Calculated properties

According to PET-OMat-S (machine-learned potential), neutral antisite Nb on the Zr sublattice (Nb(Zr)) in Zr2NbPt9 (space group P4/mmm, #123) (24-atom cell, from the pure elements) has a formation energy E_f of 2.06 eV.

According to r²SCAN, the neutral Pd vacancy (V(Pd)) (12-fold site) in Pd5HgP (space group P4/mmm, #123) (28-atom cell, from the pure elements) has a formation energy E_f of 0.95 eV.